1. abstraction Ta(CH₃)₃Cl₂(g) + SiH₃(g) → Ta(CH₃)₃Cl(g) + SiH₃Cl(g): ωB97M-V//ωB97X-D3(BJ) Eckart tunneling factor at the highest transition state (100 °C) 1, Eckart tunneling factor at the highest transition state (200 °C) 1, Eckart tunneling factor at the highest transition state (300 °C) 1, Eckart tunneling factor at the highest transition state (400 °C) 1
2. gas-phase proton-transfer reaction MoOCl₃ + HI → MoOCl₂I + HCl: ωB97M-V//ωB97X-D3(BJ) Eckart tunneling factor at the highest transition state (100 °C) 1.2, Eckart tunneling factor at the highest transition state (200 °C) 1.1, Eckart tunneling factor at the highest transition state (300 °C) 1.1, Eckart tunneling factor at the highest transition state (400 °C) 1.1
3. gas-phase protolysis Mo(CH2CHCH2)Cp(CO)2 + HCOOH → Mo(HCOO)Cp(CO)2 + CH3CHCH2: ωB97M-V//ωB97X-D3(BJ) Eckart tunneling factor at the highest transition state (100 °C) 1.1, Eckart tunneling factor at the highest transition state (200 °C) 1.1, Eckart tunneling factor at the highest transition state (300 °C) 1.1, Eckart tunneling factor at the highest transition state (400 °C) 1
4. gas-phase oxidative addition Pt(acac)2 + SiH4 → PtH(SiH3)(acac)2, acac: acetylacetonate: ωB97M-V//ωB97X-D3(BJ) Eckart tunneling factor at the highest transition state (100 °C) 1.1, Eckart tunneling factor at the highest transition state (200 °C) 1, Eckart tunneling factor at the highest transition state (300 °C) 1, Eckart tunneling factor at the highest transition state (400 °C) 1